DFT results

PBEsol predicts that Ca$_3$Mg$_2$Ga intermetallic [Cmmm, orthorhombic] has a density of states within about 0.4 eV of the Fermi level of 0.675 states/eV per atom, a shear modulus (Hill average) of 15.45 GPa, a Young's modulus (Hill average) of 39.59 GPa, a Poisson's ratio (Hill average) of 0.281, a longitudinal speed of sound in a polycrystal of 4.609 km/s and a transverse speed of sound in a polycrystal of 2.542 km/s.
PBEsol predicts that gallium at the zinc position ($\mathrm{Ga_{Zn}}$) in YRuZn$_2$ intermetallic [I4/mmm, tetragonal] (1 out of 16) has a density of states within about 0.4 eV of the Fermi level of 0.388 states/eV per atom.
HSE12s predicts that palladium at the gold position ($\mathrm{Pd_{Au}}$) in AuCuAl intermetallic [Ama2, orthorhombic] (1 out of 12) has a density of states within about 0.4 eV of the Fermi level of 0.220 states/eV per atom.
r2SCAN predicts that Lu5Ge3C [P63/mcm] has a density of states within about 0.4 eV of the Fermi level of 0.453 states/eV per atom.